Within PET-MAD-S 1.6 (machine-learned potential), TiNbGe₂Si₂ in F222 (remark: without LO-TO splitting) is found to have a highest Γ-point phonon frequency of 366 cm-1.
PdNiCu₂Sn₄ in P3̄m1 was studied in SevenNet-l3i5 (machine-learned potential), where its bulk modulus B_0 equals 85 GPa.